Calculated properties

r²SCAN run on Gd4Al4O11 (space group Pm), (010) surface, ending in half a plane of Gd2O over 2 O, from the bulk band edges finished: E_vac − E_CBM = 1.15 eV
r²SCAN run on (0 1 1)-oriented GaIrS surface (space group Pmn21, No. 31), top layer half a layer of Ga, then S and Ir finished: E_vac − E_F = 4.93 eV